Simulation summary

3C-SiC (space group F-43m), +1.5% biaxial strain in the (001) plane by GGA-PBE -> me* 0.30 m_0 [measured: unstrained SiC (cubic, F-43m): electron mass 0.345 m_e (average mass at X valley)]